Computed values

With TASK, we obtain for a C dangling bond (backed by three Si, a C adatom over a second-layer C) with added H near the interface of SiO2 on the polar faces of 4H-SiC (0.4 Å into the amorphous SiO2 from interface 1, the Si face, (0001), of 4H-SiC against SiO2) (remark: one site in one model; shallow levels aren't counted; a lower structure may be missing; the defect moves or rebonds away from this site) an equilibrium defect charge at E_F − E_V = 0, referenced to the 4H-SiC valence band of 2 e and a q at E_F = E_CBM (4H-SiC) of 0.00 e.